[DFT-r2SCAN] CuAgZn₂ [No. 119]: width of the energy range where the principal components of Re ε differ in sign = 0.00 eV, mean interband ε″ (800–2500 nm) = 22
[DFT-r2SCAN] LiEu₂ [No. 139]: width of the energy range where the principal components of Re ε differ in sign = 0.00 eV, mean interband ε″ (800–2500 nm) = 24
[DFT-r2SCAN] Li₂NiAl₈ [No. 123]: width of the energy range where the principal components of Re ε differ in sign = 0.00 eV, mean interband ε″ (800–2500 nm) = 57
[DFT-r2SCAN] SrIrCuGe₂ [No. 119]: width of the energy range where the principal components of Re ε differ in sign = 0.00 eV, mean interband ε″ (800–2500 nm) = 25